First-principles data

HSE06+D3(BJ) gives YHBrI (space group P63mc) a calculated width of the largest electronic gap close to EF of 4.020 eV and a calculated occupied-unoccupied gap of 4.020 eV.